Calculated properties

According to rev-vdW-DF2, a two-dimensional (2D) nanosheet of monoclinic TaWMo2S8 [Cm, No. 8] (thickness 1 layer) has a cleaving energy of 0.42 J m-2.
At the DFT (r2SCAN) level, rock-salt titanium nitride(001) [Fm-3m, No. 225] (4.2 Å thick) (remark: doubtful: it includes the strain energy of another functional's geometry) shows a surface energy per unit area of 1.51 J m-2.